La2O3(0001) (hexagonal, hydroxylated, 10.0 OH/nm²), O atom (in C3H7AlO; bonded to C and Al) of the adsorbed product of the step O-H* + O-AlMe(OiPr)* → (O)2Al(OiPr)* + CH4 (earlier: AlMe2(OiPr) monomer binds at O-H and loses Me as CH4), adsorption density 0.83 nm⁻²
functional: r2SCAN on r2SCAN+rVV10 geometries
remark: one of several forms of this termination; the surface is metastable, as it has a lower form; the product may have lower forms; a little less sure, as it converged slowly
net Bader charge of the core-ionized oxygen atom, core-hole charge included: -0.78 e
screening electrons gained by the adsorbate with the core hole (Bader count, which overstates charge transfer): 0.14